DFT results

At the HSE level, a platinum interstitial (Pt(i)) in beta-Si3N4 (P63/m) (μ_tot(q = 0) = 0 μB, μ_tot(q = -1) = 1 μB) (remark: one charge is never the lowest (negative U)) shows a transition level ε(0/−) measured from the VBM of 4.23 eV and a transition level ε(0/−) measured down from the CBM of 1.54 eV.